First-principles data

At the r2SCAN meta-GGA level, tetragonal B1 Ge1 Ta4 (P4/mcc) shows a B 2p orbital occupancy per atom of 2.6 and a barycentre of the filled part of the B 2p band referenced to the Fermi energy of -3.79 eV.